Calculated properties

amorphous HfO<sub>2</sub> with 6.7 OH groups/nm², C atom (bonded to 3 H and Si; one of 3 alike) of intact adsorbed SiMe3(OH), surface coverage 0.84 nm⁻² / PBEsol ΔSCF on r2SCAN+rVV10 geometries (remark: not checked against measurements; one small patch, and a learned potential made the glass) / core-level C 1s binding-energy shift (relative to C bonded to 3 H and Si in gaseous SiMe3(OH)): -1.13 eV
Au (Fm-3m), interstitial Cl at the 1/2⟨110⟩ 60° dislocation, Burgers vector 1/2⟨110⟩, line along ⟨110⟩, glide plane (111), one defect per 8.7 Å of line / DFT (PBEsol) / Cl nearest-neighbour distance at the dislocation core: 2.48 angstrom / q_Löwdin(Cl) at the dislocation core: -0.42 e / separation between the most favourable binding site and the centre of the dislocation core: 2.5 angstrom / Voronoi excess volume of its most favourable core site before segregation: 2.4 %
zincite (ZnO), Cr<sub>Zn</sub>, charge +1, spin 3/2, about Cs symmetry, nucleus: Zn with 4 O at 1.95 to 2.05 Å, 3.21 Å from the atom with the most spin / HSE06 hybrid DFT / eQV_zz/h (⁶⁷Zn): 15.8 MHz / quadrupole asymmetry parameter: 0.16 / N↑ − N↓ in the atom's Voronoi cell: 0.002 electrons / local s-channel spin population (PAW-sphere projection): 0.001 electrons / atomic p spin population ρ<sub>p</sub> (PAW sphere): 0.001 electrons
bare tetragonal SrTiO3(001), SrO-ended, ordered monolayer of the carboxylic acid C7H6O2 (R-COOH → RCOO* + H*, R = phenyl, H* on a surface anion), coverage 3.3 molecules nm⁻², 1 per surface cell / optB88-vdW on rev-vdW-DF2 geometries (remark: not checked against measurements) / per-molecule reaction energy ΔE<sub>r</sub> (from the uncoated surface and gaseous reactant, ΔE<sub>r</sub> < 0 favorable): -2.76 eV
the product complex of the gas-phase protolysis V(N(CH3)2)4 + HCOOH → V(N(CH3)2)3(HCOO) + HN(CH3)2, doublet / r2SCAN-D4//ωB97X-D3(BJ) (remark: not checked against measurements) / ΔH_298 with respect to the isolated reactants: -103.2 kJ mol⁻¹
first transition state in the aqueous cleavage of the Hf-O bond of Hf(OH)3-OZr(OH)3 (a cluster model of doped or mixed HfO2) by H3PO4, 3 further explicit waters, etchant at 1 mol/L, a path on which the metal first binds the new group; at this point: Hf-O forms / B3LYP-D4/C-PCM / unsigned wavenumber of the imaginary mode: 74 cm-1
amorphous Ga-Zn oxide (Ga:Zn = 1:1), Ga atom (bonded to 4 O; 3.53 Å from the defect) at an O vacancy with one H 2.2 Å away (charge -1; as H on metal; the missing O was bonded to 1 Ga and 3 Zn; the metals nearest to the vacant site are Zn at 1.5 Å, Zn at 1.9 Å, Zn at 2.1 Å, Ga at 2.3 Å and Ga at 3.4 Å) / HSE06 on r2SCAN geometries (remark: such values missed their lab check; a learned potential made the glass; the structure isn't a minimum in HSE06; metals trap two of the electrons) / ⁷¹Ga QCC (C_Q): 10.8 MHz
rearranged form of bare monoclinic ZrO2(001), after adsorbing 5.6 HBr per nm², reaction HBr(g) → HBr(surface, split or whole), 1.07 nm² cell / r2SCAN+rVV10 (remark: not checked against measurements; a rebuilt layer, which a real surface needn't reach) / mean energy of reaction for building up this coverage from zero: -1.73 eV / average reaction energy from 2.8 per nm² to this coverage: -1.27 eV
amorphous SiO<sub>2</sub> with an OH coverage of 4.1 nm⁻², etch step (*O)3SiF + HF(g) + NH3(g) → (*O)2SiF2 + *OH + NH3(g) (HF breaking the Si-O back bond, with NH3 as the proton's relay), initial Si site coordination: 1 F at 1.59 Å + 3 O at 1.60/1.63/1.63 Å, A<sub>cell</sub> = 1.45 nm² / rev-vdW-DF2//r2SCAN+rVV10 (remark: not checked against measurements; a proton is already shared or passed in the adsorbed state; one patch of a glass that a learned potential made; one site of one small amorphous model; the reference surface relaxed to a lower form; the surface is metastable, as it has a lower form) / coadsorption energy of the two molecules before reaction (negative = bound): -1.68 eV
CuCl(110) facet, reaction Cu(THF)* + THF(g) → Cu(THF)2* at a top Cu atom (originally bonded to 3 Cl), simulation cell with a 1.60 nm² cross-section parallel to the surface / ωB97M-V//r2SCAN+rVV10 (remark: not checked against measurements; a state may be metastable; the whole slab distorted, so it may not be the real surface) / ΔE<sub>rxn</sub> for the ligand-uptake step: -0.39 eV
amorphous In-Ga-Zn-O (In:Ga:Zn = 10:1:1), O atom (bonded to 3 In and 1 Zn; 2.58 Å from the defect) at an O vacancy (charge +2; the missing O was bonded to 4 In; nearest metals In at 2.1 Å, In at 2.2 Å, In at 2.5 Å, In at 2.6 Å and Zn at 3.4 Å) / LAK on r2SCAN geometries (remark: such values missed their lab check; a learned potential made the glass; the sign means little, as η is near 1) / ¹⁷O quadrupole coupling constant (C_Q): -2.44 MHz
C (Fd-3m), Mg on C's site next to interstitial C, charge -1, C1 but nearly Cs symmetry / r2SCAN meta-GGA / average distance between the defect C atom and 2 neighboring C atoms: 1.533 angstrom / net spin magnetic moment: 1 Bohr magnetons
RhSi thermal ALD with sequential Rh(CH<sub>2</sub>CHCH<sub>2</sub>)<sub>3</sub> and SiH<sub>3</sub>N(CH<sub>3</sub>)<sub>2</sub> pulses on Si-terminated RhSi(011) (MnP-type cell with b < a < c), doses: 10 Pa for 2 s then 100 Pa for 10 s, with 5 s purges / a mean-field microkinetic model on optB88-vdW//rev-vdW-DF2 (worse than guessing on published processes) (remark: this model missed its lab check; growth from the precursor alone may be false; the precursor already loosens a ligand as it lands; the model has no sink for the precursor's carbon, so any that stays limits growth; no sign that the precursor is stable; near this end, the deposit may be partly another silicide or the metal) / ALD process window, max. temperature (50–400 °C scanned): 75 °C
wz-Zn<sub>0.67</sub>Mg<sub>0.33</sub>O with Si and compensating vacancies on 4.17% and 4.17% of the cation lattice sites, respectively, zero stress, one Zn<sub>28</sub>Mg<sub>16</sub>Si<sub>2</sub>O<sub>48</sub> SQS supercell, coherent switching path through the planar layered-hexagonal structure / r2SCAN+rVV10 / mean displacement of the anion sublattice relative to the cation sublattice: 1.148 angstrom / effective charge of an anion over its travel: -2.02 e
amorphous In-Ga-Zn oxide (In:Ga:Zn = 2:3:1), In atom (bonded to 5 O; 3.41 Å from the defect) at an O vacancy holding one H (charge +1; as H on metal; the missing O was bonded to 2 In and 2 Ga; nearest metals Ga at 1.9 Å, Ga at 2.4 Å, In at 2.4 Å, In at 2.8 Å and In at 3.4 Å) / r2SCAN meta-GGA (remark: such values missed their lab check, which had only other elements; a learned potential made the glass) / QCC C_Q for In-115: 304 MHz / η (EFG): 0.54
monolayer SnS2 on a polar monolayer of α-In2Se3-type Al2Se3, 1×1 on 1×1 cells, the polar layer strained to fit, the polar layer's dipole away from SnS2, which lies on its sixfold side / HSE06 on r2SCAN+rVV10 geometries (remark: not checked against measurements) / valence band maximum at 0.17 of the way from Γ to M relative to the upper vacuum level: -6.923 eV / layer-resolved VBM weight (layer 1, numbered bottom to top): 100 % / layer-resolved VBM weight (layer 2, numbered bottom to top): 0.00 % / E<sub>C</sub>(M) − E<sub>vac</sub>,top: -4.965 eV / contribution of layer 1 from the bottom to the conduction band minimum: 8 % / contribution of layer 2 from the bottom to the conduction band minimum: 92 %
interstitial Ni in amorphous Hf<sub>2</sub>Si<sub>2</sub>O<sub>5</sub>N<sub>2</sub>, average of the lowest-energy sites of the cells / HSE06 on r2SCAN geometries (remark: not checked against measurements; a learned potential made the glass) / charge-state transition level (+/2+) referenced to the VBM: 2.15 eV / charge-state transition level (0/+) referenced to the VBM: 2.89 eV / charge-state transition level (-/0) referenced to the VBM: 3.52 eV
pristine Al(110) after an uptake of 1.1 O atoms nm⁻², recoil ejection of O from the surface, outermost O atom with 3 O-Al bonds to the surface, recoil along the outward surface normal, 0.90 nm² cell, 0 K / r2SCAN molecular dynamics (remark: not checked against measurements) / estimated outward kinetic energy of the ejected O atom after a recoil of 9.075 eV: 0.10 eV / estimated outward kinetic energy of the ejected O atom after a recoil of 10.22 eV: 1.75 eV
elementary step Al(CH<sub>3</sub>)<sub>3</sub>I(ads) + Cu(ads) → Al(CH<sub>3</sub>)<sub>2</sub>I(ads) + Cu(CH<sub>3</sub>)(ads) on θ-CuAl<sub>2</sub>(101) (Al/Cu termination) / optB88-vdW//rev-vdW-DF2 (remark: this method puts whole depositions too far uphill; an adsorbate has partly split) / reaction energy for separately adsorbed reactants and products: -0.19 eV
breakdown of Rh(CH<sub>2</sub>CHCH<sub>2</sub>)(CO) already adsorbed on rhodium (100) into Rh(CH<sub>2</sub>CHCH<sub>2</sub>)* and CO* / harmonic transition-state theory on r2SCAN+rVV10//rev-vdW-DF2 (remark: the same calculation in rev-vdW-DF2 missed its lab check on barriers) / log10(k<sub>f</sub>/s⁻¹) at 200 °C: 10.6 / log10(k<sub>f</sub>/s⁻¹) at 300 °C: 10.9 / log10(k<sub>f</sub>/s⁻¹) at 400 °C: 11.1 / log10(k<sub>rev</sub>/s⁻¹) at 300 °C, per site at unit coverages: 11.2
otherwise bare GaN(10-10) surface under +1.5% biaxial strain, reaction H* + H* → H2(g) (recombinative desorption) at two bonded surface atoms (Ga-H and N-H), cell cross-section 1.35 nm² parallel to the surface / r2SCAN+rVV10 (remark: this method missed its lab check on barriers) / energy barrier: 2.43 eV / reverse activation barrier measured from the adsorbed final state: 0.68 eV
t-phase Hf<sub>0.5</sub>Zr<sub>0.5</sub>O<sub>2</sub> (space group P42/nmc), in-plane cell vectors of the polar phase's (011) plane scaled by -2% biaxial strain, own orientation of lowest energy, one special quasi-random Hf<sub>16</sub>Zr<sub>16</sub>O<sub>64</sub> cell / DFT-LDA (remark: the same calculation in r2SCAN+rVV10 missed its lab check) / relative energy with respect to the ferroelectric Pca2_1 film: 21.9 meV per formula unit
triclinic Ge<sub>4</sub>Se<sub>3</sub>S (P-1, no. 2), Te<sub>S</sub>, alloy with ordered site occupancies / HSE06 hybrid DFT / sole stable charge state: 0.00 e
second intermediate in the aqueous cleavage of the Si-Si bond of Si(OH)3-Si(SiH3)(GeH3)2 (a cluster model of SiGe) by HF2⁻, 3 further explicit waters, etchant at 1 mol/L, associative path; at this point: with the bond broken and a new group on the center / B3LYP-D4/C-PCM / length of the Si–Si bond to the leaving group: 4.301 angstrom / Si-F bond length (entering group): 1.609 angstrom / entering group–reaction centre–leaving group bond angle: 148 deg
H_i close to the Ge(001)–Al<sub>2</sub>O<sub>3</sub> boundary, 5.8 Å into the amorphous Al2O3 from interface 2, the lower (001) face of Ge against Al2O3, bonded to 1 O at charge +1, bonded to 2 Al at charge -1, Fermi level at the VBM of Ge, against H2 molecules / HISS (remark: one site in one model; includes a wider rearrangement of the stack; not checked against measurements) / E<sub>form</sub>(q = +1): -1.40 eV
Os (P63/mmc), Ni on Os's site / r2SCAN meta-GGA / Bader charge on Ni: 0.14 e / magnetic moment on the Ni atom: 0 Bohr magnetons / trace of the relaxation volume tensor: -2.6 Å³ / closest Ni-Os contact: 2.67 angstrom
gaseous Al(acac)3, name: tris(acetylacetonato)aluminium / binary-encounter-Bethe (BEB) theory on G0W0 levels//ωB97X-D3(BJ) (remark: not checked against measurements) / total electron impact ionisation cross-section at 70 eV: 51.3 Å² / total electron impact ionisation cross-section at 100 eV: 50.6 Å² / total electron impact ionisation cross-section at 200 eV: 40.9 Å² / total electron impact ionisation cross-section at 500 eV: 24.4 Å² / total electron impact ionisation cross-section at 1000 eV: 14.9 Å²
a-InGaO (In:Ga = 1:1), mean spectrum of 64 random O atoms, defects: none, broadening: 1 eV, energy calibration: ZnO peak (expt.) / r2SCAN with half a core hole (remark: such values missed their lab check; a learned potential made the glass) / oxygen K-edge XAS onset (0.25 Mb cross-section threshold): 531.91 eV / centroid energy of the O K-edge absorption spectrum between 528 and 548 eV: 538.85 eV / O K-edge XANES peak energy (peak 1 of 2): 534.9 eV / O K-edge XAS peak position (peak 2 of 2): 538.3 eV
Si monomer on Zn(0001) / r2SCAN+rVV10 / shortest distance to an Zn atom at the most stable adsorption site: 2.43 angstrom / Δz from the clean surface's topmost atom, at the most stable binding site: 1.85 angstrom / Bader charge in the ground-state adsorption site: -0.19 e / absolute Hirshfeld spin moment of the adatom at its most stable site: 0.00 Bohr magnetons
hydrogen interstitial (H_i) in amorphous In-Sn oxide with In:Sn = 9:1, Δμ = 0 relative to ½H<sub>2</sub>, E<sub>F</sub> = CBM, sample 1 with 153 atoms / HISS (remark: a learned potential made the glass; not checked against measurements) / E<sub>f</sub> at the most stable site (q = +1): -1.58 eV / ΔE<sub>f</sub>(q = -1) at the lowest-energy site, with q = -1 limited to the hydride: 1.11 eV
clean (110) surface of InAs, neutral Bi atom on As's site, cell cross-section 1.57 nm² parallel to the surface / r2SCAN+rVV10 / mean Bi–host bond length with Bi in the top atomic layer: 2.88 angstrom / average bond length between Bi in the second atomic layer and its host neighbors: 2.84 angstrom / mean distance from Bi in the third atomic layer to its bonded host neighbours: 2.85 angstrom / mean length of the Bi atom's bonds to the host in the fourth atomic layer: 2.82 angstrom / average Bi–host bond length for Bi in the sixth atomic layer: 2.82 angstrom
Y:Hf<sub>0.5</sub>Zr<sub>0.5</sub>O<sub>2</sub> in the antipolar Pbca phase, 12.5 cation% Y, with compensating V_O on 3.12% of O sites, in-plane cell vectors of the polar phase's (001) plane scaled by -2% biaxial strain, own orientation of lowest energy, one special quasi-random Hf<sub>14</sub>Zr<sub>14</sub>Y<sub>4</sub>O<sub>62</sub> cell / r2SCAN+rVV10 / effective coordination number of yttrium: 6.7 / average bond length l<sub>av</sub> of Y: 2.279 angstrom / effective coordination number of hafnium: 6.6 / average bond length l<sub>av</sub> of Hf: 2.121 angstrom / effective coordination number of zirconium: 6.6 / average bond length l<sub>av</sub> of Zr: 2.138 angstrom